{"formula": "B₃₂CsLi₆Ti₁₂", "sg": "P6/mmm, No. 191", "xc": "DFT-r2SCAN", "shear modulus G [GPa]": 86, "tensile modulus [GPa]": 195}